Computed values

MgSi2B12 in Pbam by DFT (r2SCAN) -> total magnetic moment per atom 0.00 μB per atom
Pd8AuZn2 in C2/m by DFT (r2SCAN) -> total magnetic moment per atom 0.00 μB per atom
Cs2NiSb2 in Cmcm by DFT (r2SCAN) -> total magnetic moment per atom 0.00 μB per atom
Ti4GeN3 in R-3m by DFT (PBEsol) -> total magnetic moment per atom 0.00 μB per atom
Sc7Ge3S4 in I4/mmm by DFT (r2SCAN) -> total magnetic moment per atom 0.00 μB per atom
GeW18S35 in P3m1 by vdW-DF3-opt2 -> total magnetic moment per atom 0.00 μB per atom
InAsO4 in Cmcm by DFT (r2SCAN) -> total magnetic moment per atom 0.00 μB per atom
ErScNi in Pm by BEEF-vdW (remark: 4f moments left out) -> total magnetic moment per atom 0.00 μB per atom
IrPt4Cu9Ga2 in P4/mmm by r²SCAN+rVV10 -> total magnetic moment per atom 0.00 μB per atom
MnO2 in Pa-3 by DFT (r2SCAN) -> total magnetic moment per atom 0.00 μB per atom
NaAu4In2 in I4/mmm by MS2 -> total magnetic moment per atom 0.00 μB per atom
SnF2·H2O in Cm by r²SCAN+rVV10 -> total magnetic moment per atom 0.00 μB per atom